Computed values

We ran r2SCAN and r2SCAN+rVV10 on Sr$_{2}$MgBiSb in No. 36 (remark: signs depend on the cell's orientation) and found that its electrons' part of the Pockels coefficient (r23) is 1.09 pm/V, its electrons' part of the Pockels coefficient (r42) is 1.10 pm/V, its electrons' part of the Pockels coefficient (r33) is 1.26 pm/V, its electrons' part of the Pockels coefficient (r13) is -0.36 pm/V and its electrons' part of the Pockels coefficient (r51) is -0.37 pm/V.